Computed values

## WRh6Sn (P4/mmm), Ti incorporated on the W sublattice, 1-in-4 replacement
DFT (r2SCAN) results
density of states within about 0.4 eV of the Fermi level: 0.667 states/eV per atom

## V6CrMo3Al2 (I4mm)
r2SCAN-L results
density of states within about 0.4 eV of the Fermi level: 0.875 states/eV per atom

## scheelite-type SrCrO4, (001) facet, 12.3 Å thin film
DFT (r2SCAN) results
electron affinity: 4.6 eV

## ZrTi2Nb6 (C2/m), (100) surface, 9.6 Å film
WC results
remark: doubtful: it includes the strain energy of another functional's geometry
surface energy: 2.7 J/m2